First-principles data

## Ge(100)-2×1 with the dangling bond of every dimer atom saturated by one Br, etch step (*Ge)2(*GeBr)GeBr + H2O(g) → (*Ge)2GeBr(OH) + *GeHBr (H2O breaking the Ge-Ge dimer bond), lateral cell size: 1.28 nm²
transition-state theory on HSE06-D3(BJ)//r2SCAN+rVV10 results
remark: r2SCAN+rVV10 missed its lab check on barriers
log10 of the rate of crossing the barrier in s⁻¹ (from the gas at 1 Torr, per free site, 25 °C): -21.2
log10 of the rate of crossing the barrier in s⁻¹ (from the gas at 1 Torr, per free site, 250 °C): -11.3
log10 of the rate of crossing the barrier in s⁻¹ (from the gas at 1 Torr, per free site, 600 °C): -5.9
log10 of the rate constant of crossing the barrier in s⁻¹ (from the adsorbed state, 25 °C): -17.3
log10 of the rate constant of crossing the barrier in s⁻¹ (from the adsorbed state, 250 °C): -4.7
log10 of the rate constant of crossing the barrier in s⁻¹ (from the adsorbed state, 600 °C): 2.0

## a-SiO2 with F at an areal density of 4.1 × 10¹⁴ cm⁻², etch step (*O)2SiF2 + HCl(g) → (*O)SiClF2 + *OH (HCl breaking the Si-O back bond; once the site has reacted with 1 HF), Si center, neighbors before reaction F (1.56 Å), F (1.57 Å), O (1.60 Å) and O (1.60 Å), scission of the 1.60 Å bond, 1.45 nm² cell
transition-state theory on r2SCAN+rVV10 results
remark: this method missed its lab check on barriers; one patch of a glass that a learned potential made; one site of one small amorphous model; the surface is metastable, as it has a lower form
log10 of the rate of crossing the barrier in s⁻¹ (from the gas at 1 Torr, per free site, 25 °C): -16.1
log10 of the rate of crossing the barrier in s⁻¹ (from the gas at 1 Torr, per free site, 250 °C): -8.3
log10 of the rate of crossing the barrier in s⁻¹ (from the gas at 1 Torr, per free site, 600 °C): -4.1
log10 of the rate constant of crossing the barrier in s⁻¹ (from the adsorbed state, 25 °C): -10.9
log10 of the rate constant of crossing the barrier in s⁻¹ (from the adsorbed state, 250 °C): -1.6

## otherwise H-covered Si(110), reaction SiH2Cl2(g) → SiH2Cl* + Cl* (dissociative adsorption) at two top atoms that face each other across a trough (bare Si and bare Si), 1.25 nm² cell
transition-state theory on r2SCAN+rVV10 results
remark: this method missed its lab check on barriers; a lower path may exist
log10 of the rate of crossing the barrier in s⁻¹ (from the gas at 1 Torr, per free site, 400 °C): 0.2
log10 of the rate of crossing the barrier in s⁻¹ (from the gas at 1 Torr, per free site, 600 °C): 0.6
log10 of the rate of crossing the barrier in s⁻¹ (from the gas at 1 Torr, per free site, 800 °C): 0.9
log10 of the rate of crossing the barrier in s⁻¹ (from the gas at 1 Torr, per free site, 1000 °C): 1.1
log10 of the rate constant of crossing the barrier in s⁻¹ (from the adsorbed state, 400 °C): 8.7
log10 of the rate constant of crossing the barrier in s⁻¹ (from the adsorbed state, 600 °C): 9.4

## β-Si3N4(0001) substrate with reactive-site densities of 6.0 NH2/nm² and 6.0 NH/nm², reaction N-Zr(NMe2)3* + NH3 → N-Zr(NH2)(NMe2)2* + HNMe2 (co-reactant's ligand exchange; following N-H* + Zr(NMe2)4 → N-Zr(NMe2)3* + HNMe2; the grafted Zr is bonded to one NH and one NH2 of the surface), 1.50 nm² simulation cell
transition-state theory on RPBE//r2SCAN+rVV10 results
remark: r2SCAN+rVV10 missed its lab check on barriers
log10 of the rate of crossing the barrier in s⁻¹ (from the gas at 1 Torr, per free site, 100 °C): -10.4
log10 of the rate of crossing the barrier in s⁻¹ (from the gas at 1 Torr, per free site, 200 °C): -8.0
log10 of the rate of crossing the barrier in s⁻¹ (from the gas at 1 Torr, per free site, 300 °C): -6.4
log10 of the rate of crossing the barrier in s⁻¹ (from the gas at 1 Torr, per free site, 400 °C): -5.2
log10 of the rate constant of crossing the barrier in s⁻¹ (from the adsorbed state, 100 °C): -3.0
log10 of the rate constant of crossing the barrier in s⁻¹ (from the adsorbed state, 200 °C): 0.1

## (100) surface of Si0.5Ge0.5 in the 2×1 reconstruction with one F at each end of every dimer, etch step F2(g) → F (on a further Ge and a further Si) + F (on the site's neighbour Si), with the surface's Ge-Si parted (the first reaction of F2 near the Ge-Si dimer bond of (*Ge)(*Si)(*SiF)GeF), at a site with one Ge that starts bonded to F at 1.75, Si at 2.40, Si at 2.47 and Ge at 2.44 Å, 1.22 nm² cell
transition-state theory on HSE06-D3(BJ)//r2SCAN+rVV10 results
remark: r2SCAN+rVV10 missed its lab check on barriers; another bond may react more easily; one random arrangement of the alloy; the saddle may be that of another motion
log10 of the rate of crossing the barrier in s⁻¹ (from the gas at 1 Torr, per free site, 25 °C): 3.6
log10 of the rate of crossing the barrier in s⁻¹ (from the gas at 1 Torr, per free site, 250 °C): 3.6
log10 of the rate of crossing the barrier in s⁻¹ (from the gas at 1 Torr, per free site, 600 °C): 3.8

## fluorinated alpha-Al2O3(0001), 15.3 F/nm², ligand transfer F* + AlCl2(CH3) → Cl* + AlFCl(CH3), which hands Cl to a top Al atom (originally bonded to 3 O and 3 F), in-plane supercell area: 1.37 nm2
transition-state theory on ωB97M-V//r2SCAN+rVV10 results
remark: r2SCAN+rVV10 missed its lab check on barriers; a surface atom is also pulled from its site; the products lie above the transition state
log10 of the rate of crossing the barrier in s⁻¹ (from the gas at 1 Torr, per free site, 150 °C): -12.3
log10 of the rate of crossing the barrier in s⁻¹ (from the gas at 1 Torr, per free site, 250 °C): -9.9
log10 of the rate of crossing the barrier in s⁻¹ (from the gas at 1 Torr, per free site, 350 °C): -8.2
log10 of the rate constant of crossing the barrier in s⁻¹ (from the adsorbed state, 150 °C): -4.7
log10 of the rate constant of crossing the barrier in s⁻¹ (from the adsorbed state, 250 °C): -1.5
log10 of the rate constant of crossing the barrier in s⁻¹ (from the adsorbed state, 350 °C): 0.6

## clean GaAs(001)-c(4×4)α, reaction CCl4(g) → CCl3* + Cl* (dissociative adsorption; CCl3 goes to the As atom and Cl to the Ga atom) at the two atoms of one dimer (bare Ga and bare As), the dimer is the middle one of its block, 1.28 nm² cell
transition-state theory on HSE06-D3(BJ)//r2SCAN+rVV10 results
remark: r2SCAN+rVV10 missed its lab check on barriers
log10 of the rate of crossing the barrier in s⁻¹ (from the gas at 1 Torr, per free site, 400 °C): 2.4
log10 of the rate of crossing the barrier in s⁻¹ (from the gas at 1 Torr, per free site, 550 °C): 2.5
log10 of the rate of crossing the barrier in s⁻¹ (from the gas at 1 Torr, per free site, 700 °C): 2.5
log10 of the rate constant of crossing the barrier in s⁻¹ (from the adsorbed state, 400 °C): 8.2
log10 of the rate constant of crossing the barrier in s⁻¹ (from the adsorbed state, 550 °C): 9.1
log10 of the rate constant of crossing the barrier in s⁻¹ (from the adsorbed state, 700 °C): 9.7

## H-passivated InN(000-1), reaction GaH(g) + H* → GaH2* (insertion in a surface bond) at a surface N atom, θ_H = 0.75 ML, cell area 1.30 nm²
transition-state theory on RPBE//r2SCAN+rVV10 results
remark: not checked against measurements
log10 of the rate of crossing the barrier in s⁻¹ (from the gas at 1 Torr, per free site, 550 °C): 1.5
log10 of the rate of crossing the barrier in s⁻¹ (from the gas at 1 Torr, per free site, 700 °C): 1.8
log10 of the rate constant of crossing the barrier in s⁻¹ (from the adsorbed state, 400 °C): 4.9
log10 of the rate constant of crossing the barrier in s⁻¹ (from the adsorbed state, 550 °C): 6.4
log10 of the rate constant of crossing the barrier in s⁻¹ (from the adsorbed state, 700 °C): 7.4